Computed values

formula, symmetry, system, functional, cutoff frequency for 50% of the phonon heat transport [cm⁻¹], cutoff frequency for 90% of the phonon heat transport [cm⁻¹]
Zr3Ge, "P4_2/n, No. 86", at 300 K, r²SCAN, 52, 133
MgTiNi2Sb2, "I-42d, No. 122", at 600 K, r²SCAN, 72, 116
MgPtTeO6, "P4_2nm, No. 102", at 300 K, r²SCAN, 82, 155
AgAl5Se8, P-42m, at 600 K, r2SCAN+rVV10, 53, 121
Y2MgSe4, Fd-3m, at 300 K, r2SCAN+rVV10, 33, 95
Ba5Ir2O9, "P321, No. 150", at 300 K, r²SCAN, 37, 159
KGa3, "I-4m2, No. 119", at 300 K, r²SCAN, 36, 84
K2VAs2, "Ibam, No. 72", at 600 K, r2SCAN+rVV10, 43, 274
Mg2AlTaN4, "Pmn2_1, No. 31", at 300 K, r²SCAN, 67, 148
litharge (lead monoxide), -, at 600 K, r2SCAN+rVV10, 44, 304
Ni2Si(P2O7)2, "C2/c, No. 15", at 600 K, r2SCAN+U, 66, 438
SrLaMgRuO6, Pc, at 300 K, r²SCAN, 52, 179
orthorhombic AGS, -, at 300 K, r²SCAN, 26, 121
Cu3SbSe4, "P-43m, No. 215", at 300 K, r²SCAN, 33, 87
LaCuMgS3, "P2_1/m, No. 11", at 300 K, r²SCAN, 43, 142
Sc3AlO6, "Cmc2_1, No. 36", at 600 K, r²SCAN, 93, 352